Ca<sub>2</sub>LuSbO<sub>6</sub> [R-3]; r²SCAN; electron effective mass m* 0.43 mₑ
PSe [C2/m]; r²SCAN+rVV10; electron effective mass m* 0.29 mₑ